First-principles data

HSE06 gives the neutral hydrogen interstitial (H_i) in rhombohedral CdZn6S7 (space group R3m, no. 160) (cell size N_atoms = 42) a calculated width of the largest electronic gap close to EF of 2.379 eV and a calculated occupied-unoccupied gap of 0.000 eV. HSE06 gives the neutral lithium interstitial (Li_i) in palladinite (PdO) (cell size N_atoms = 32) a calculated width of the largest electronic gap close to EF of 0.725 eV and a calculated occupied-unoccupied gap of 0.000 eV. Measurements on undoped PdO (P42/mmc) find a band gap of 1.0 eV.